DFT results

Formula; Space group; Method; Remark; Result
B3PAsSb; P3m1; DFT-r2SCAN; -; formation energy 0.02 eV/atom
MgCdZn2Te4; R3m; DFT-r2SCAN; without LO-TO splitting; highest zone-center phonon 277 cm-1